DFT results

At the rev-vdW-DF2//r2SCAN+rVV10 level, the reaction SiH2Cl2(g) → SiHCl2* + H* (dissociative adsorption) at neighbouring atoms of two dimers in one row (bare Ge and bare Ge) on clean Ge(001)-(2×1) (cell cross-section 2.56 nm² parallel to the surface) (remark: not checked against measurements) shows an adsorption energy before reaction (negative if bound) of -0.43 eV and a reaction energy (from the separated reactants to the product) of -1.14 eV.

According to r2SCAN+rVV10//rev-vdW-DF2, the reaction Mo(C6H6)2* → Mo(cyclo[CCHCHCHCHCH])(C6H6)* + H* on Si-terminated hexagonal MoSi2(10-11) (remark: this method puts whole depositions too far uphill) has a reaction energy (each species adsorbed separately) of -1.92 eV.